Computed values

Crystal	Symmetry	Theory	Remark	Magnetization M [μ_B/atom]
InS	Pnnm	r2SCAN	-	0.00
Sr3P2Se8	P1	r2SCAN	-	0.00
Sr4SiSe2	I-42d	r2SCAN	-	0.00
GaAuSiF6	P1	r2SCAN	-	0.00
Ti2Y2Si3	C2/c	r2SCAN	-	0.22
NiY2SrO5	Pbcm	r2SCAN+U	-	0.00
Zr2CrGe2	P4/mbm	r2SCAN	the magnetic order is undecided	0.00
V2SrO4Se2	P1	r2SCAN	the magnetic order is undecided	0.34
AuInGa2O6	P2/m	r2SCAN	-	0.00
Cd3OsO6	Ia-3	r2SCAN	-	0.20
Mo3MgO6	C2	r2SCAN+U	-	0.20
RuAgLaO4	P-1	r2SCAN	-	0.00
Fe3VSc2	P63/mmc	r2SCAN	-	0.44
CuAg2SbO4	P2/c	r2SCAN+rVV10	-	0.00
Ti3Si	I-42m	r2SCAN	the magnetic order is undecided	0.00
ZrO2	Pa-3	r2SCAN	-	0.00